GGA-PBEsol predicts that AsCd₂Cl [R3m] has a frequency of the lowest Γ-point optical mode (negative values denote imaginary frequencies) of 27.72 cm-1.